ordered Cd0.5Zn0.5Se0.5Te0.5 (R3m) by SG4 → volume 28 Å³/atom